RPBE ΔSCF on r2SCAN+rVV10 geometries run on Ru(0001) surface with a 1/4 ML p(2×2) oxygen adlayer in hcp hollow sites, In atom (in CH3In; bonded to C, and to 3 Ru of the surface) of reacted InMe3 (split into CH3In (on Ru) and 2 × CH3 (on Ru)), adsorbed at an areal density of 0.99/nm² (remark: not checked against measurements; other products may be lower) finished: core-level In 3d5/2 binding-energy shift (relative to In bonded to 3 C in gaseous InMe3, after adding the adsorbate-free surface's work function) = -1.35 eV
ωB97X-D3(BJ) run on gaseous MoCl3(OtBu), name: (tert-butoxo)trichloromolybdenum finished: Hirshfeld charge on the Mo atom = 0.65 e, least positive Hirshfeld charge on one Cl atom = -0.21 e, most positive Hirshfeld charge on one Cl atom = -0.20 e, Hirshfeld charge on the tert-butoxo ligand = -0.04 e, Hirshfeld spin population on the Mo atom = 1.54, lowest Hirshfeld spin population on one Cl atom = 0.12
r2SCAN+rVV10 run on a free-standing (100) film of 8 cation layers cut from tetragonal (P42/nmc) ZrO2, indexed on a 3.6 × 3.6 × 5.2 Å cell, with 5 H2O taken up on each face per 37 Å² cell (remark: not checked against measurements) finished: surface stress along the cell's 5.20 Å edge (positive if tensile) = -0.92 N/m, surface stress perpendicular to the cell's 5.20 Å edge (positive if tensile) = -2.08 N/m, magnitude of the shear surface stress along the cell's 5.20 Å edge = 0.29 N/m
r2SCAN+rVV10//rev-vdW-DF2 run on SiCH3(ads) on C-precovered Mo(110) with an C areal density of 12.5 × 10^14 cm⁻², cell cross-section 1.12 nm^2 (remark: the same calculation in rev-vdW-DF2 missed its lab check on clean surfaces; the surface itself rearranges; the layer rearranges into a lower form than its reference; the layer has a lower arrangement that the search missed; may include a further rebuilding of the surface) finished: formation energy (against CH4(g), SiH4(g) and H2(g)) = -1.83 eV, change in adsorption energy from the clean surface (positive if weaker) = -0.37 eV
PBEsol on rescaled r2SCAN geometries run on nickel monoaluminide (Pm-3m), freestanding (100) thin film (t = 1.86 nm), 13 atomic planes, both outermost planes Al, [010] transport at 300 K (remark: not checked against measurements) finished: ballistic conductance per width = 23.7 G₀/nm, ballistic conductance per cross-sectional area = 0.988 ×10¹⁵ S/m², ratio to the bulk's ballistic conductance per area = 0.993, ratio to the bulk's conductivity (at the same constant relaxation time) = 0.947
binary-encounter-Bethe (BEB) theory on Hartree-Fock orbitals with an ωB97M-V threshold run on gaseous SnH2Cl, name: chlorodihydridotin finished: peak total electron-impact ionization cross section = 8.15 Å²
r2SCAN+rVV10//rev-vdW-DF2 run on surface-bound SiClF2 on silicon-terminated TaSi2(10-12) (remark: the same calculation in rev-vdW-DF2 missed its lab check) finished: formation energy (against HF(g), SiH4(g), HCl(g) and H2(g)) = -4.26 eV
DFT (LDA) run on polar orthorhombic (space group No. 29) Hf0.5Zr0.5O2 with Ge on 6.25% of cation sites and uncompensated V_O on 3.12% of the O sublattice, zero pressure, one Hf15Zr15Ge2O62 SQS (remark: not checked against measurements) finished: mean static permittivity (at fixed strain) = 26.7, mean optical permittivity = 5.44, static permittivity along the long axis a (at fixed strain) = 28.4, static permittivity along b (at fixed strain) = 25.2, static permittivity along the polar axis c (at fixed strain) = 26.6